Calculated properties

| compound | space group | functional | bulk modulus K [GPa] |
|---|---|---|---|
| Fe4Ni5PtCu2 | I4/mmm | EAM (force field) | 149 |